Calculations on the (10-17) surface of InGeTe3 (space group R-3) with DFT-r2SCAN yield a surface energy of 0.1 J/m2.
Calculations on a N<sub>3</sub>PSi(100) slab (space group P2<sub>1</sub>, #4) with DFT-r2SCAN yield a surface energy of 1.7 J/m2.
Calculations on a NaO<sub>8</sub>Ta<sub>3</sub>(001) slab (space group P2<sub>1</sub>/c, #14) with DFT-r2SCAN yield a surface energy of 0.9 J/m2.
With DFT-r2SCAN, we obtain for a Pd<sub>6</sub>Si(110) slab (space group Cmcm, #63) a surface energy of 1.5 J/m2.
Calculations on the (102) surface of Hf2AlGe3 (space group Amm2) with DFT-r2SCAN yield a surface energy of 1.4 J/m2.
With DFT-r2SCAN, we obtain for an InNb<sub>6</sub>Sb(210) slab (space group Pm-3, #200) a surface energy of 2.0 J/m2.
With DFT-PBEsol, we obtain for the (100) surface of HgTe (space group F-43m) a surface energy of 0.2 J/m2.
With DFT-r2SCAN, we obtain for an Al<sub>2</sub>O<sub>4</sub>Ra(10-10) slab (space group P6<sub>3</sub>22, #182) a surface energy of 1.3 J/m2.
With DFT-r2SCAN, we obtain for an AlCr<sub>3</sub>Mn<sub>2</sub>S<sub>8</sub>(11-23) slab (space group R-3m, #166) a surface energy of 0.9 J/m2.
Calculations on an InLa<sub>2</sub>Te(211) slab (space group Fm-3m, #225) with DFT-r2SCAN yield a surface energy of 0.5 J/m2.
With r2SCAN+rVV10, we obtain for a CaS<sub>4</sub>Sc<sub>2</sub>(302) slab (space group Pnma, #62) a surface energy of 0.9 J/m2.
With DFT-r2SCAN, we obtain for a double perovskite CrMn<sub>2</sub>O<sub>6</sub>Sb(001) slab a surface energy of 1.4 J/m2.
Calculations on the (011) surface of In5S5Cl (space group P21/m) with DFT-r2SCAN yield a surface energy of 0.4 J/m2.
With DFT-r2SCAN, we obtain for a CsO<sub>6</sub>Te<sub>2</sub>(10-11) slab (space group R-3m, #166) (remark: may be polar) a surface energy of 1.0 J/m2.
Calculations on a Co<sub>2</sub>FeSc(01-15) slab (space group R-3m, #166) with DFT-r2SCAN yield a surface energy of 2.3 J/m2.
Calculations on an AlCCr<sub>2</sub> MAX phase(10-10) slab (spin polarisation off) with DFT-PBEsol yield a surface energy of 2.3 J/m2.
With DFT-r2SCAN, we obtain for a BaS<sub>2</sub>(111) slab (space group C2/c, #15) a surface energy of 0.4 J/m2.
With DFT-r2SCAN, we obtain for the (012) surface of MnFe4 (space group Fmmm) a surface energy of 2.2 J/m2.
With DFT-r2SCAN, we obtain for an OsTaZr(011) slab (space group Imma, #74) a surface energy of 2.8 J/m2.
With DFT-r2SCAN, we obtain for a Ba<sub>2</sub>Nb<sub>2</sub>O<sub>7</sub>(100) slab (space group P-1, #2) a surface energy of 0.5 J/m2.
With DFT-r2SCAN, we obtain for a half-Heusler RhSbZr(331) slab (remark: may be polar) a surface energy of 1.9 J/m2.
With DFT-r2SCAN, we obtain for an Al<sub>3</sub>La<sub>5</sub>Ni<sub>2</sub>(111) slab (space group Cmcm, #63) (spin polarisation off) a surface energy of 0.9 J/m2.
Calculations on a rhombohedral K<sub>2</sub>O<sub>3</sub>Sn<sub>2</sub>(01-15) slab with r2SCAN+rVV10 yield a surface energy of 0.6 J/m2.
With DFT-PBEsol, we obtain for an Ag<sub>2</sub>Li<sub>2</sub>Sr(110) slab (space group P4/mmm, #123) a surface energy of 0.6 J/m2.
With DFT-r2SCAN, we obtain for a (100)-oriented RbAg2AsS4 surface (space group I-42m) a surface energy of 0.2 J/m2.
Calculations on a C<sub>2</sub>KNdO<sub>6</sub>(10-1) slab (space group Pc, #7) with r2SCAN+rVV10 yield a surface energy of 0.6 J/m2.
Calculations on the (110) surface of BaPtSi (space group P213) with DFT-r2SCAN yield a surface energy of 0.9 J/m2.
With DFT-r2SCAN, we obtain for a Lu<sub>4</sub>O<sub>9</sub>Sr<sub>3</sub>(10-17) slab (space group R3, #146) a surface energy of 1.2 J/m2.
Calculations on a F<sub>2</sub>N<sub>2</sub>O<sub>4</sub>Xe(010) slab (space group P-1, #2) with r2SCAN+rVV10 yield a surface energy of 0.2 J/m2.
Calculations on the (310) surface of HfZr2Si2 (space group P4/mbm) with DFT-r2SCAN yield a surface energy of 2.2 J/m2.
With DFT-r2SCAN, we obtain for an O<sub>4</sub>SbY(10-2) slab (space group P2<sub>1</sub>/c, #14) a surface energy of 1.4 J/m2.
Calculations on a SSeSi(101) slab (space group C2/m, #12) with r2SCAN+rVV10 yield a surface energy of 0.1 J/m2.